Calculated properties

| Compound | Symmetry | Case | Theory | Remark | Result |
|---|---|---|---|---|---|
| an extra Mo atom in amorphous silicon oxycarbide with 9% C and no H | - | charge +2, Fermi level at mid-gap, mean over cells' lowest sites | HSE06 on r²SCAN geometries | not checked against measurements; the glass is a bond-switching model | E_sol (ref. free Mo atom) -0.73 eV |
| amorphous SiO2 (low density) | - | one Xe atom, site of lowest insertion energy in one supercell, nearest atom of the unperturbed glass 3.7 Å from its center, tightest contact Xe–O 3.71 Å | r²SCAN on r²SCAN+rVV10 geometries | not checked against measurements; the glass is a bond-switching model | energy of solution from the gas phase (negative if energetically favourable) -0.11 eV |
| Ta2N | P-31m | Mn interstitial | r2SCAN | not checked against measurements; it pushes an atom of N off its site | E_sol(Mn) vs. bulk Mn 5.67 eV |
| Rh | Fm-3m | S interstitial, most favorable site, S 6-fold coordinated to Rh, μ_S referenced to H2S consumed and H2 formed | r2SCAN | not checked against measurements | solution energy E_sol excluding zero-point energy 2.10 eV; solution energy E_sol including zero-point energy 2.05 eV |
| Ta2C | P-3m1 | substitutional Cu impurity at the C site | PBEsol on r²SCAN geometries | not checked against measurements | defect formation energy of dissolved Cu, carbon chemical potential from diamond, Cu from its bulk 5.87 eV |
| fluorinated silica glass (SiOF) at 7 at.% F (simulated as Si36F8O68) | - | one H2O molecule, site of lowest insertion energy in one supercell, nearest atom of the unperturbed glass 3.23 Å from its center, tightest contact H–F 2.33 Å | rev-vdW-DF2 on r²SCAN+rVV10 geometries | not checked against measurements; the glass is a bond-switching model | energy of solution from the gas phase (negative if energetically favourable) -0.54 eV |
| Sr interstitial in a-Si3N4 | - | q = +2, E_F = E_g/2 above the VBM, average of the lowest-energy sites of all cells | r2SCAN | not checked against measurements; a learned potential made the glass; the guest binds to a flaw of the glass in some cells | incorporation energy with respect to bulk Sr -1.21 eV; E_sol (ref. free Sr atom) -3.04 eV |
| Si32C16O48H32 model of organosilicate glass (SiCOH) in which one bridge in four is CH2 | - | one H2O molecule, site of lowest insertion energy in one supercell, nearest atom of the unperturbed glass 2.52 Å from its center, tightest contact H–O 2.09 Å | rev-vdW-DF2 on r²SCAN+rVV10 geometries | not checked against measurements; the glass is a bond-switching model | energy of solution from the gas phase (negative if energetically favourable) -0.51 eV |
| borosilicate glass with four B to 15 Si (modelled as Si30B8O72) | - | one Ar atom, at one cell's lowest site, centred 3.3 Å from the nearest atom of the undisturbed glass, closest contact Ar to B 3.33 Å | r²SCAN on r²SCAN+rVV10 geometries | not checked against measurements; the glass is a bond-switching model | energy of solution from the gas phase (negative if energetically favourable) -0.08 eV |
| TiSi2 | Fddd | interstitial Mn | r2SCAN | not checked against measurements | E_sol(Mn) vs. bulk Mn 2.39 eV |
| methyl-terminated OSG (SiCOH) with Me/Si ≈ 0.67 (Si27C18O45H54 cell) | - | one CO molecule, site of lowest insertion energy in one supercell, nearest atom of the unperturbed glass 2.77 Å from its center, tightest contact C–H 2.60 Å | r²SCAN on r²SCAN+rVV10 geometries | not checked against measurements; the glass is a bond-switching model | energy of solution from the gas phase (negative if energetically favourable) -0.04 eV |
| Al3Ti | I4/mmm | substitutional Pt impurity at the Al site, lowest-energy inequivalent site, rich limits bounded by the elemental phases or spontaneous vacancy formation, competing compounds not considered | RPBE on r²SCAN geometries | not checked against measurements | dissolution energy of Pt from bulk Pt (Ti-rich) -1.35 eV; dissolution energy of Pt from bulk Pt (Al-rich) -0.84 eV |